With DFT-HSE06, we obtain for RbGeIO6 in P312 a formation energy per atom of -1.03 eV per atom.

With r2SCAN+rVV10, we obtain for CeCu4Al8 in I4/mmm a formation energy per atom of -0.33 eV per atom.

Calculations on Cs6OCl4 in R-3c with r2SCAN+rVV10 yield a formation energy per atom of -2.03 eV per atom.

With r2SCAN+rVV10, we obtain for CuMg2InS4 in I-42m a formation energy per atom of -1.13 eV per atom.

Calculations on Sc2SiSe in I41/amd with HSEsol yield a formation energy per atom of -1.35 eV per atom.

With r2SCAN+rVV10, we obtain for sulvanite Cu3NbSe4 in P-43m a formation energy per atom of -0.58 eV per atom.

With DFT-HSE06, we obtain for Zn4TeSe2S in I-42m a formation energy per atom of -0.81 eV per atom.

Calculations on Sc2Mg2Zr in I4/mmm with DFT-r2SCAN yield a formation energy per atom of -0.04 eV per atom.

With HSEsol, we obtain for Sr16HgZn7P16 in P1 a formation energy per atom of -1.05 eV per atom.

With DFT-r2SCAN, we obtain for SrNi5As3 in Cmcm a formation energy per atom of -0.55 eV per atom.

Calculations on ZrRuP in Pnma with DFT-r2SCAN yield a formation energy per atom of -1.22 eV per atom.

With DFT-r2SCAN, we obtain for YZn3P3 in P6_3/mmc a formation energy per atom of -0.75 eV per atom.

Calculations on Ta3Te4 in P6_3/m with DFT-r2SCAN yield a formation energy per atom of -0.34 eV per atom.

Calculations on SrCoGe2O6 in C2/c with r2SCAN+U yield a formation energy per atom of -2.15 eV per atom.

With DFT-r2SCAN, we obtain for Li2CN2 in I4/mmm a formation energy per atom of -0.77 eV per atom.

Calculations on HgP in R-3m with rev-vdW-DF2 yield a formation energy per atom of 0.01 eV per atom.

With DFT-r2SCAN, we obtain for Gd2Ge2O7 in P1 a formation energy per atom of -2.77 eV per atom.

With DFT-PBEsol, we obtain for CaZrSi2O7 in C2 a formation energy per atom of -3.15 eV per atom.

With r2SCAN+rVV10, we obtain for calcite-type ScBO3 a formation energy per atom of -3.32 eV per atom.

Calculations on WMo7 in Im-3m with DFT-r2SCAN yield a formation energy per atom of 0.00 eV per atom.

Calculations on Ag16Cd7VSi8O32 in P1 with DFT-r2SCAN yield a formation energy per atom of -1.51 eV per atom.

With DFT-r2SCAN, we obtain for Mg2AgIn in P4/mmm a formation energy per atom of -0.16 eV per atom.

With HSEsol, we obtain for BaSr8Hg7S16 in P-1 a formation energy per atom of -1.37 eV per atom.

With DFT (LDA), we obtain for YNi4As2 in P4_2/mnm a formation energy per atom of -0.71 eV per atom.

With r2SCAN+rVV10, we obtain for Sm16Zn7GaSb32 in I-42m a formation energy per atom of -0.86 eV per atom.

Experimentally, FeAl2O4 (Fd-3m) has a formation enthalpy of -1995.3 kJ/mol (298 K). Calculations on FeAl2O4 in I41/amd with r2SCANh yield a formation energy per atom of -2.82 eV per atom.

With DFT-HSE06, we obtain for Li3LuO3 in R-3 a formation energy per atom of -2.50 eV per atom.

With DFT-r2SCAN, we obtain for ZrWN2 in Pnma a formation energy per atom of -1.19 eV per atom.

With DFT-r2SCAN, we obtain for La3HgO2 in Immm a formation energy per atom of -2.25 eV per atom.

With DFT-r2SCAN, we obtain for Pd20CuAu15 in C2/m (no spin) a formation energy per atom of -0.06 eV per atom.

With DFT-HSE06, we obtain for defect chalcopyrite Hg2SnSe4 in I-4 a formation energy per atom of -0.35 eV per atom.

With r2SCAN+D4, we obtain for GeAs2Te4 in R-3m (no spin) a formation energy per atom of 0.01 eV per atom.